r2SCAN+rVV10 predicts that the reaction Al* + 3 F* + H(Me2amd)(g) → Al vacancy + AlF2(Me2amd)(g) + HF(g) (Me2amd = N,N'-dimethylacetamidinate) at a top Al atom (originally bonded to 6 F) on alpha-AlF3 (01-12), 6-fold coordinated site (1.92 nm² cell) (remark: this method missed its lab check on which materials etch) has an overall reaction energy per removed atom of 5.35 eV. RPBE//r2SCAN+rVV10 predicts that the reaction Zr* + 4 F* + 4 CF3COOH(g) → Zr(CF3COO)4(g) + 4 HF(g) at the added Zr atom (originally bonded to 6 F) on β-ZrF4(100) with one added ZrF4 unit (1.54 nm² cell) (remark: r2SCAN+rVV10 missed its lab check on which materials etch) has an overall reaction energy per removed atom of 1.65 eV. rev-vdW-DF2//r2SCAN+rVV10 predicts that the reaction In* + 3 F* + PEt3(g) → In vacancy + InF3(PEt3)(g) at a top In atom (originally bonded to 6 F) on (01-12)-oriented InF3 surface (1.17 nm² cell) (remark: not checked against measurements) has an overall reaction energy per removed atom of 2.56 eV. rev-vdW-DF2//r2SCAN+rVV10 gives the reaction Ga* + 3 F* + 3 H2(g) → Ga vacancy + GaH3(g) + 3 HF(g) at a top Ga atom (originally bonded to 5 F) on 5-fold site on the GaF3(01-12) surface (2.01 nm² cell) (remark: r2SCAN+rVV10 missed its lab check on which materials etch) an overall reaction energy per removed atom of 5.58 eV. HSE06-D3(BJ)//r2SCAN+rVV10 predicts that the reaction Zn* + 2 F* + 2 Sn(acac)2(g) → Zn vacancy + Zn(acac)2(g) + 2 SnF(acac)(g) at a top Zn atom (originally bonded to 5 F) on (101)-oriented ZnF2 surface (1.32 nm² cell) (remark: r2SCAN+rVV10 missed its lab check on which materials etch) has an overall reaction energy per removed atom of 1.93 eV. RPBE//r2SCAN+rVV10 predicts that the etch reaction LaCl3(s) + 3 CH3SH(g) → La(SCH3)3(g) + 3 HCl(g) of bulk LaCl3 (P63/m) (remark: only r2SCAN+rVV10 has a lab check's verdict) has an overall reaction energy per removed atom of 4.18 eV. ωB97M-V//r2SCAN+rVV10 gives the etch reaction CuCl(s) + CH3OH(g) → Cu(OCH3)(g) + HCl(g) of crystalline CuCl (F-43m) (remark: only r2SCAN+rVV10 has a lab check's verdict) an overall reaction energy per removed atom of 3.80 eV. r2SCAN+rVV10 predicts that the reaction Zr* + 4 F* + CH3OH(g) → Zr vacancy + ZrF3(OCH3)(g) + HF(g) at a top Zr atom (originally bonded to 6 F; already out on the surface, 6.4 Å from its lattice site) on F-covered monoclinic ZrO2(-111), 18.0 F atoms/nm² (in a rebuilt form of the surface, 1.33 nm² cell) (remark: this method missed its lab check on which materials etch; the surface has many rebuilt forms, and lower ones may exist; the surface is metastable, as it has a lower form) has an overall reaction energy per removed atom of 2.91 eV. ωB97M-V//r2SCAN+rVV10 gives the etch reaction SnF4(s) + 2 HCOOH(g) → SnF2(HCOO)2(g) + 2 HF(g) of crystalline SnF4 (I4/mmm) (remark: only r2SCAN+rVV10 has a lab check's verdict) an overall reaction energy per removed atom of 1.47 eV. r2SCAN+rVV10 gives the reaction Hf* + 4 F* + 4 C2H6(g) → Hf vacancy + Hf(C2H5)4(g) + 4 HF(g) at a top Hf atom (originally bonded to 6 F) on (-111)-oriented HfF4 surface (1.78 nm² cell) (remark: this method missed its lab check on which materials etch) an overall reaction energy per removed atom of 13.11 eV. HSE06-D3(BJ)//r2SCAN+rVV10 predicts that the reaction Mg* + 2 Cl* + CNCH3(g) → Mg vacancy + MgCl2(CNCH3)(g) at a top Mg atom (originally bonded to 5 Cl) on (10-14)-oriented MgCl2 surface (1.56 nm² cell) (remark: not checked against measurements) has an overall reaction energy per removed atom of 2.39 eV. RPBE//r2SCAN+rVV10 gives the reaction Sr* + 2 F* + 2 SiI4(g) → Sr vacancy + SrI2(g) + 2 SiFI3(g) at a top Sr atom (originally bonded to 7 F) on (111)-oriented SrF2 surface (1.29 nm² cell) (remark: r2SCAN+rVV10 missed its lab check on which materials etch) an overall reaction energy per removed atom of 3.48 eV. RPBE//r2SCAN+rVV10 gives the etch reaction CdF2(s) + Hacac(g) → CdF(acac)(g) + HF(g) of bulk CdF2 (Fm-3m) (remark: only r2SCAN+rVV10 has a lab check's verdict) an overall reaction energy per removed atom of 1.37 eV. HSE06-D3(BJ)//r2SCAN+rVV10 predicts that the reaction Pd* + 2 Cl* + 2 H2O(g) → Pd vacancy + Pd(OH)2(g) + 2 HCl(g) at a top Pd atom (originally bonded to 4 Cl) on α-PdCl2(110) (1.55 nm² cell) (remark: r2SCAN+rVV10 missed its lab check on which materials etch) has an overall reaction energy per removed atom of 7.39 eV. ωB97M-V//r2SCAN+rVV10 predicts that the etch reaction LaF3(s) + 2 CH3SH(g) → LaF(SCH3)2(g) + 2 HF(g) of crystalline LaF3 (P-3c1) (remark: only r2SCAN+rVV10 has a lab check's verdict) has an overall reaction energy per removed atom of 6.64 eV. ωB97M-V//r2SCAN+rVV10 predicts that the reaction Al* + 3 F* + en(g) → Al vacancy + AlF3(en)(g) (en = ethylenediamine) at a top Al atom (originally bonded to 3 F and 3 O) on fluorinated alpha-Al2O3(0001), 10.2 F/nm² (in a rebuilt form of the surface, 1.37 nm² cell) (remark: not checked against measurements; the surface has many rebuilt forms, and lower ones may exist) has an overall reaction energy per removed atom of 2.55 eV. HSE06-D3(BJ)//r2SCAN+rVV10 predicts that the reaction Sn* + 4 F* + 2 CH3OH(g) → Sn vacancy + SnF2(OCH3)2(g) + 2 HF(g) at a top Sn atom (originally bonded to 5 O and 1 F) on fluorinated rutile SnO2(110) (9.3 F/nm²) (1.29 nm² cell) (remark: r2SCAN+rVV10 missed its lab check on which materials etch; sensitive to the slab's thickness) has an overall reaction energy per removed atom of 6.17 eV. rev-vdW-DF2//r2SCAN+rVV10 gives the reaction Mn* + 2 Cl* + THF(g) → Mn vacancy + MnCl2(THF)(g) at a top Mn atom (originally bonded to 5 Cl) on (10-14)-oriented MnCl2 surface (1.58 nm² cell) (remark: not checked against measurements) an overall reaction energy per removed atom of 1.39 eV. r2SCAN+rVV10 gives the reaction Fe* + 3 F* + 3 SiCl4(g) → Fe vacancy + FeCl3(g) + 3 SiFCl3(g) at a top Fe atom (originally bonded to 5 F) on 5-fold site on the FeF3(01-12) surface (1.33 nm² cell) (remark: this method missed its lab check on which materials etch) an overall reaction energy per removed atom of 2.28 eV. rev-vdW-DF2//r2SCAN+rVV10 predicts that the reaction Mg* + 2 Hdmae(g) → Mg vacancy holding 2 H + Mg(dmae)2(g) (dmae = 2-dimethylaminoethoxide) at a top Mg atom (originally bonded to 5 O) on bare MgO(100) (1.41 nm² cell) (remark: r2SCAN+rVV10 missed its lab check on which materials etch) has an overall reaction energy per removed atom of 1.29 eV. r2SCAN+rVV10 predicts that the reaction Sc* + 3 CH3OH(g) → Sc vacancy holding 3 H + Sc(OCH3)3(g) at a top Sc atom (originally bonded to 5 O) on adsorbate-free Sc2O3(111) (bixbyite) (1.67 nm² cell) (remark: this method missed its lab check on which materials etch) has an overall reaction energy per removed atom of 1.40 eV.